[HSE06 with spin–orbit coupling] As2Te2S [P-1]: intrinsic σ/τ at 600 K = 0.0069 ×10¹⁸ per Ω m s, intrinsic σ/τ at 900 K = 0.14 ×10¹⁸ per Ω m s